DFT results

Crystal, Symmetry, Method, Atomic volume [A^3/atom]
GdCoC₂, No. 9, DFT-PBEsol, 11.9